Computed values

baddeleyite-type HfO2, nitrogen substitutional on oxygen, charge 0, spin 1/2, on the O site with 3 Hf at a mean 2.08 Å, about C1 symmetry, nucleus: O with 4 Hf at 2.14 to 2.26 Å, 2.95 Å from the atom with the most spin / PBEsol on HSE06 geometries (remark: this charge is never the stable one) / a_iso(¹⁷O): -4.10 MHz / ¹⁷O anisotropic hfi parameter (A∥ − a)/2: -2.84 MHz / oxygen-17 quadrupole coupling constant (QCC): -0.70 MHz / ∫(ρ↑ − ρ↓) dV over the atom's Voronoi cell: 0.018 electrons
α-quartz SiO2 [P3221], zirconium–hydrogen complex (Zr_Si–H_i), charge 0, spin 1/2, about C1 symmetry, nucleus: O with 2 Si at 1.61 Å, 3.72 Å from the atom with the most spin / PBEsol on HSE06 geometries (remark: this charge is never the stable one) / a_iso(¹⁷O): -32.6 MHz / ¹⁷O anisotropic hfi parameter (A∥ − a)/2: -3.92 MHz / oxygen-17 quadrupole coupling constant (QCC): -5.39 MHz / ∫(ρ↑ − ρ↓) dV over the atom's Voronoi cell: 0.046 electrons
sapphire (Al2O3), vacancy–hydrogen complex (V_O–H_i), charge 0, spin 1/2, about C1 symmetry, nucleus: O with 4 Al at 1.82 to 2.00 Å, 4.52 Å from the atom with the most spin / HSE06 (remark: this charge is never the stable one) / a_iso(¹⁷O): -43.2 MHz / ¹⁷O anisotropic hfi parameter (A∥ − a)/2: -4.17 MHz / oxygen-17 quadrupole coupling constant (QCC): 2.10 MHz / asymmetry parameter η: 0.29 / ∫(ρ↑ − ρ↓) dV over the atom's Voronoi cell: 0.029 electrons / s contribution to the site's PAW-sphere spin magnetisation: 0.005 electrons